Calculated properties

formula; space group; theory; energy of mixing from BiSbTe3 and BiSbS3 in the R3m structure [meV/atom]
Bi2Sb2Te3S3; Cm; PBE+D3(BJ); 33.45